First-principles data

Mg$_3$MoN$_3$ (Cmcm) by GGA-PBEsol → volume per atom 11.5 Å3/atom
TaAgGa$_2$ (P4/mmm) by GGA-PBEsol → min. optical phonon freq. at Γ (imag. as negative) 96.38 cm-1
Al$_4$GaAs$_5$ (I-4) by PET-OMat-S (machine-learned potential) → volume per atom 23.6 Å3/atom
Pb$_2$CSn (Ama2), (001) biaxial strain, ε$_∥$ = +1.5%, ε$_⊥$ = 0 by r²SCAN → mean nearest-neighbor separation 2.230 Å, minimum distance from Sn to its nearest neighbors 2.145 Å, longest Sn bond length in the first coordination shell 2.145 Å
Hf$_3$Ta$_3$Si$_4$ (Amm2), lattice parameters set to Ti$_3$Ta$_3$Si$_4$ values by r²SCAN → mean nearest-neighbor separation 2.491 Å, mean distance d$_{avg}$ of the 6 nearest atoms from the Hf site 2.630 Å
Zr$_2$Pt$_2$Se$_7$Te (P3m1) by r²SCAN+rVV10 (remark: doubtful: it includes the strain energy of another functional's geometry) → formation energy from the elements -0.99 eV per atom
La$_2$Te$_2$HF (P-6m2) by BLYP → min. optical phonon freq. at Γ (imag. as negative) 70.92 cm-1
Ag$_2$TlNbO$_4$ (I-42m) by DD-r²SCANH → computed smallest direct gap 4.084 eV
Nb2WMoCo8 (P3m1) by r²SCAN (remark: doubtful: a missing or small moment may come from starting with too little spin, or none) → formation energy from the elements 0.10 eV per atom
YCu (Cmcm) by HSE06 → computed bandgap energy 0.00 eV [observed: YCu (B2 (CsCl type), Pm-3m): band gap = 0 eV (a metal, no gap)]
SrAuBi (R3m) by HSE06 → electronic DOS in a window of about ±0.2 eV centered on the Fermi energy 0.094 states/eV per atom
Ru$_3$Ir$_2$Si$_5$ (C2/m) by GGA-PBEsol → formation energy from the elements -0.59 eV per atom
Ta3Ir2PdGaAl2 (Amm2) by GGA-PBEsol → volume per atom 15.4 Å3/atom
CoRuCu10 (Cm), Imm2 order by r²SCAN (remark: doubtful) → energy difference ΔE with respect to the Cm ordered configuration -4.401 meV atom⁻¹
TaVO$_4$ (Pmn2$_1$) by SCAN (remark: doubtful: it includes the strain energy of another functional's geometry) → formation energy from the elements -2.93 eV per atom
NbVN$_2$ (Pmm2), uniaxial strain ∥ [010]: +1.5%, transverse dimensions constant by GGA-PBEsol → electronic DOS in a window of about ±0.2 eV centered on the Fermi energy 0.141 states/eV per atom, total energy per atom referenced to zero strain 3.874 meV atom⁻¹, stress along the uniaxial loading direction (positive for tension) 8.877 GPa
InB$_3$P$_3$As (Cm) by LDA (remark: doubtful: it includes the strain energy of another functional's geometry) → formation energy from the elements 0.09 eV per atom
AgFe$_2$SbTe$_4$ (Aem2) by r²SCAN (remark: not the ground state) → electronic DOS in a window of about ±0.4 eV centered on the Fermi energy 0.561 states/eV per atom, DOS spin polarization near E$_F$ -40.38 %, maximum local spin moment 3.349 Bohr magnetons, energy difference ΔE with respect to the I-42m ordered configuration -8.203 meV atom⁻¹
C10H8N2S2 (P21/c), at 4.5 GPa by rVV10 → computed bandgap energy 2.18 eV
Sb₄SSeTe₄, two-dimensional crystal, uniaxial ε = -2% along the shortest lattice translation by CHGNet 0.3.0 (machine-learned potential) → total energy per atom referenced to zero strain 0.663 meV atom⁻¹, uniaxial stress (tension positive) -0.156 N/m
FeRh$_4$ZnPb$_2$ (P4/mmm) by rVV10 → volume per atom 16.6 Å3/atom
Sc$_3$IrGaAl$_2$SnGe (Ima2) by r²SCAN → ρ$_{calc}$ 6.433 g/cm3, mean nearest-neighbor separation 2.661 Å, unit-cell edge length a 8.242 Å, cell parameter along the b axis 11.79 Å, lattice parameter c 6.823 Å, mean distance d$_{avg}$ of the 9 nearest atoms from the Ir site 2.647 Å
Mo$_2$FePt$_9$ (P4/mmm) by PET-OMat-S (machine-learned potential) → formation energy from the elements -0.19 eV per atom
C$_5$H$_4$N$_2$O$_3$Se$_2$ (P-1), pressurized to 1.5 GPa by HSE06+D3 → computed bandgap energy 2.94 eV
Li2CuIn (F-43m) by GGA-PBEsol → formation energy from the elements -0.23 eV per atom
Mg$_2$Pt$_4$B (Cmmm), (001) biaxial strain, ε$_∥$ = -3%, ε$_⊥$ = 0 by r²SCAN → mean nearest-neighbor separation 2.242 Å, minimum distance from Pt to its nearest neighbors 2.023 Å, longest Pt bond length in the first coordination shell 2.105 Å
N (P2$_1$), pressurized to 1 GPa by r²SCAN+D3(BJ) → volume per atom 16.9 Å3/atom
SbCr$_2$AlO$_6$ (R3) by HSE06 → ρ$_{calc}$ 5.535 g/cm3, mean nearest-neighbor separation 1.970 Å, unit-cell edge length a 5.147 Å, lattice parameter c 13.68 Å, mean distance d$_{avg}$ of the 6 nearest atoms from the Sb site 2.306 Å
HfNbF6 (Fm-3m) by LDA (remark: doubtful: a missing or small moment may come from starting with too little spin, or none) → electronic DOS in a window of about ±0.2 eV centered on the Fermi energy 1.266 states/eV per atom
Mg$_2$ScAs$_2$ (P-3m1), under biaxial strain of -2% in the (10-10) plane by HSE06+D3(BJ) → volume per atom 19.2 Å3/atom
TaCo4Al5 (P4/mmm) by HISS → electronic DOS in a window of about ±0.2 eV centered on the Fermi energy 0.224 states/eV per atom, VRH shear modulus G 153.2 GPa, E$_{VRH}$ 367.4 GPa, elastic constant C$_{11}$ 423.4 GPa, elastic constant C$_{12}$ 91.39 GPa, elastic constant C$_{13}$ 113.1 GPa
Mo$_2$VReTe$_8$ (Imm2), under biaxial strain of +2% in the (010) plane by GW (G₀W₀@r²SCAN) → computed smallest direct gap 0.973 eV